First-principles data

monoclinic Rb2ThAu2Se4 (C2/m, No. 12) / PBEsol (remark: doubtful: this method may have relaxed the cell to another structure than the given one) / mh* (harmonic average over directions): 0.353 m_e
monoclinic Cs2ThCl4Br2 (C2/m, No. 12) / r²SCAN+D3(BJ)+SOC (remark: doubtful) / mh* (harmonic average over directions): 3.678 m_e
orthorhombic Pd3MgO6 (Cmmm, No. 65) / r²SCAN+rVV10 (remark: doubtful) / mh* (harmonic average over directions): 1.454 m_e
monoclinic Bi2InSbSe6 (Pm, No. 6) / PBEsol (remark: doubtful: the gap is so narrow that the bands may be inverted) / mh* (harmonic average over directions): 0.636 m_e
monoclinic LiCdAlTe3 (Cm, No. 8) / r²SCAN (remark: doubtful) / mh* (harmonic average over directions): 0.834 m_e
rhombohedral Rb2AuCl (R3m, No. 160) / r²SCAN / mh* (harmonic average over directions): 2.623 m_e
trigonal Mg3CdZn2Se6 (P3m1, No. 156) / LDA / mh* (harmonic average over directions): 0.384 m_e
tetragonal HfGe2SiO8 (I-4m2, No. 119) / PBEsol / mh* (harmonic average over directions): 2.361 m_e / modulus of rigidity (Hill average): 73.56 GPa / Hill-averaged Young's modulus: 196.0 GPa / single-crystal elastic constant C11: 327.5 GPa / single-crystal elastic constant C12: 63.99 GPa